First-principles data

Formula	Method	Remark	D_0 [eV]
reaction WO<sub>2</sub>(OH)(g) → WO<sub>2</sub>(g) + OH(g)	PBE0-D3(BJ)//ωB97X-D3(BJ)	not checked against measurements	5.28